First-principles data

the reaction 2 MoO2Cl2(g) → Mo(s) + MoCl4(g) + 2 O2(g) was studied in ωB97M-V with measured sublimation enthalpies (remark: this method missed its lab check), where its reaction enthalpy at 298 K equals 8.07 eV.
the reaction Ru(C6H6)(chd)(g) + 31 O3(g) → Ru(s) + 12 CO2(g) + 31 O2(g) + 7 H2O(g) (chd: 1,3-cyclohexadiene) was studied in ωB97M-V with measured sublimation enthalpies (remark: this method missed its lab check), where its reaction enthalpy at 298 K equals -126.83 eV.